compound & system & functional & normal kinetic energy of CH$_{3}$ at 6.97 fs [eV] & normal kinetic energy of CH$_{3}$ at 16.66 fs [eV] & normal kinetic energy of CH$_{3}$ at 28.66 fs [eV] & normal kinetic energy of CH$_{3}$ at 48.16 fs [eV] \\
\hline
α-cristobalite SiO2(101) with 4.9 Si-CH3 per nm² & recoil ejection of CH3 from the surface, 4.817 eV of recoil energy imparted along the outward normal to the entire CH$_{3}$ moiety, attached via 1 C–Si bond with its C lying 0.70 Å beneath the topmost atom, 1.63 nm² simulation cell, 0 K, single run & r²SCAN molecular dynamics & 3.54 & 1.73 & 0.75 & 0.33 \\